Simulation summary

Q: What does DD-r2SCANH give for rhombohedral sodium tantalum bismuth oxide (Na<sub>2</sub>TaBiO<sub>6</sub>) in No. 146?
A: The theoretical lowest direct bandgap is 3.625 eV.

Q: What does DFT (PBEsol) give for tetragonal K<sub>2</sub>O<sub>4</sub>SiSr in No. 121?
A: The theoretical lowest direct bandgap is 3.645 eV.

Q: What does DSH give for orthorhombic copper bismuth zirconium sulfide (CuBiZrS<sub>4</sub>) in No. 74?
A: The theoretical lowest direct bandgap is 1.157 eV.

Task: estimate the hybrid DFT (HSE06) result for In2GaP3 in I-4m2 (-0.75% biaxial strain in the (001) plane).
Answer: theoretical lowest direct bandgap 1.658 eV